orthorhombic MgScPd5Pt in #24 was studied in DFT-r2SCAN, where its density equals 10.70 g cm⁻³, its mean NN distance equals 2.781 angstrom, its length of lattice vector a equals 5.593 angstrom, its lattice constant b equals 5.593 angstrom, its c-axis length equals 15.80 angstrom and its average distance d_avg from Pd to the 12 nearest atoms equals 2.796 angstrom. Within PET-OMat-S (machine-learned potential), Ba6Sn3AlIn2 in Cm is found to have a volume of 45.9 Å3/atom. Within DFT-r2SCAN, the (010) surface of Ba2HgO2Br2 in C2/m (6.4 Å film) is found to have an ionization potential (IP) of 5.00 eV. Within HISS, substitutional In on the W site (In_W) in a sheet of WMoS3Se (substitution level 1/6) is found to have a theoretical energy gap between occupied and unoccupied states of 1.089 eV, a total spin magnetic moment of the cell of 1 μB and a highest spin magnetic moment among all atomic sites of 0.656 μB.